According to GGA-PBEsol, YGaBr6 [Fm-3m] has a formation energy of -1.26 eV/atom.
At the PBEsol+SOC level, PbReF6 [R-3m] shows a largest local spin magnetic moment μ_spin of 2.342 μ_B and a maximum absolute site-resolved orbital moment m_orb of 0.125 μ_B.
According to HISS, VTe2 [P-3m1] has a net magnetic moment μ of 0.53 μB/atom.
At the r²SCAN+D3(BJ) level, NbTiMoS6 [P3m1] ((0001) in-plane biaxial strain of +2%) shows an elastic strain energy of 11.43 meV per atom and an average in-plane normal stress (+ tensile, − compressive) of 4.766 GPa.
According to r²SCAN, Ni12AlSb3 [P4/mmm] (on the lattice of Ni12AlAs3) has a single-crystal elastic constant C33 of 394.3 GPa, a single-crystal elastic constant C44 of 142.4 GPa, a Poisson's ratio from the Hill-averaged bulk and shear moduli of 0.321, an aggregate compressional wave velocity VP of 6.612 km/s, a speed of sound (shear waves, polycrystal) of 3.397 km/s and a θD^el of 507.6 K.
According to r²SCAN, Cu3AuS2 [R32] (+3% uniaxial deformation along [0001]) has an average electron effective mass of 0.69 m_0.
At the MACE-MPA-0 (machine-learned potential) level, MnPd2In [I4/mmm] (remark: doubtful: it relaxed to a cell whose proportions differ from the given one's by over 8%; without LO-TO splitting) shows a highest optical phonon frequency at Γ of 178 cm-1.
At the PET-OMat-S (machine-learned potential) level, Ir2Cu5 [R-3m] shows a minimum optical phonon frequency ω_min at the Γ point (imaginary modes negative) of 45.13 cm-1.
According to r²SCAN, Hf3Co2Zr2Si5 [Pmm2] (in the Hf3Co2Pt2Si5 lattice) has a density of states N(E) averaged over approximately EF ± 0.4 eV of 0.512 states/eV per atom, a spin polarisation in the vicinity of the Fermi level of -4.68 % and a largest local spin magnetic moment μ_spin of 1.256 μ_B.
According to SevenNet-l3i5 (machine-learned potential), BaCaHf2O6 [Fm-3m] (remark: without LO-TO splitting) has a highest optical phonon frequency at Γ of 824 cm-1.
According to EV93, C16H6S6 [C2/c] (at 6 GPa) has a directionally averaged hole effective mass (harmonic mean) of 0.968 m_0.
At the PET-OMat-S (machine-learned potential) level, PbBeZnSe3 [P3m1] (remark: without LO-TO splitting) shows a highest optical phonon frequency at Γ of 407 cm-1.